Within a mean-field microkinetic model on RPBE//rev-vdW-DF2 (worse than guessing on published processes), thermal ALD of Mo on Mo(110) from MoH2(EtCp)2, then O2, then NH3 (doses: 10 Pa for 2 s then 100 Pa for 10 s then 100 Pa for 10 s, with 5 s purges) (remark: this model missed its lab check; the precursor already loosens a ligand as it lands; the model has no sink for the precursor's carbon, so any that stays limits growth; saturation is unsure, as dense layers rebuild the surface; no growth of Mo, with solid Mo4O11 favoured; that may be false, as this functional puts deposition too far uphill; the precursor alone deposits more if its residues can form a compound) is found to have a net Mo growth per cycle (300 °C) of 0.00 atoms/nm².

thermal atomic layer deposition of Mo₅Si₃ from Mo(CO)₆ followed by SiH₂Cl₂ on the Si-terminated Mo₅Si₃(110) surface (doses: 10 Pa for 2 s then 100 Pa for 10 s, with 5 s purges) was studied in a mean-field microkinetic model on RPBE//rev-vdW-DF2 (worse than guessing on published processes) (remark: this model missed its lab check; growth from the precursor alone may be false; the model has no sink for the precursor's carbon, so any that stays limits growth; some by-products' volatility is assumed; no growth of Mo5Si3; that may be false, as this functional puts deposition too far uphill), where its net Mo growth per cycle (100 °C) equals 0.00 atoms/nm², its net Si growth per cycle (100 °C) equals 0.00 atoms/nm², its net Mo growth per cycle (200 °C) equals 0.00 atoms/nm², its net Si growth per cycle (200 °C) equals 0.00 atoms/nm², its net Mo growth per cycle (300 °C) equals 0.00 atoms/nm² and its net Si growth per cycle (300 °C) equals 0.045 atoms/nm².

Within a mean-field microkinetic model on r2SCAN+rVV10//rev-vdW-DF2 (worse than guessing on published processes), thermal ALD of MoSi2 on Si-terminated hexagonal MoSi2(10-11) from MoI4, then SiH4, then H2 (doses: 10 Pa for 2 s then 100 Pa for 10 s then 100 Pa for 10 s, with 5 s purges) (remark: this model missed its lab check; growth from the precursor alone may be false; saturation is unsure, as dense layers rebuild the surface; unlimited, CVD-like growth from an endless supply of gas, with solid MoI2 favoured) is found to have a net Mo growth per cycle (400 °C) of 500 atoms/nm² and a net Si growth per cycle (400 °C) of 1000 atoms/nm².

Within a mean-field microkinetic model on RPBE//rev-vdW-DF2 (worse than guessing on published processes), thermal ALD of Mo2N on Mo/N-terminated β-Mo2N(001) from MoOCl4, then (CH3)3CNH2 (doses: 10 Pa for 2 s then 100 Pa for 10 s, with 5 s purges) (remark: this model missed its lab check; the model lacks some of a nitride's states, so a lack of growth may be false; no growth of Mo2N; that may be false, as this functional puts deposition too far uphill) is found to have a net Mo growth per cycle (400 °C) of -0.012 atoms/nm² and a net N growth per cycle (400 °C) of 0.00 atoms/nm².